We ran PBEsol on ordered SnHf0.5Ti0.5O3 (Amm2) and found that its cell parameter a is 7.823 Å, its lattice parameter b is 5.735 Å, its c is 5.927 Å, its density ρ is 6.991 g cm⁻³ and its mean nearest-neighbour distance is 1.969 Å.

When FeCoPtNi (Pmm2) (+1.6% uniaxial strain parallel to [010]) is calculated with PBEsol, the cell parameter a is 2.598 Å, the lattice parameter b is 3.562 Å, the c is 5.179 Å, the density ρ is 12.77 g cm⁻³, the mean nearest-neighbour distance is 2.503 Å and the smallest first-neighbour distance of iron is 2.514 Å.

When ordered Ga0.4In0.2Al0.4N (R3m) ((0001) biaxial strain, ε∥ = +2%, ε⊥ = 0) is calculated with LDA, the strain energy Es is 13.76 meV per atom and the mean in-plane stress σ∥ (positive = tensile) is 11.53 GPa.

We ran PBE on Y6AlC2Pb (P4/mmm) (biaxially strained by -2% in the (001) plane) and found that its D(EF) is 0.301 states/eV per atom.